wurtzite LiF, (0001) biaxial strain, ε = -2%
functional: DFT-PBEsol
strain normal to the (0001) plane: 2.370 %